| Crystal | Case | Theory | Remark | Segregation energy from a substitutional site in bulk W (negative if bound) (most stable site) [eV] |
|---|---|---|---|---|
| Si at the Σ17 (530)[001] symmetric tilt grain boundary in bcc W | one solute atom per 0.88 nm² | RPBE | the same calculation in r2SCAN missed its lab check | -1.17 |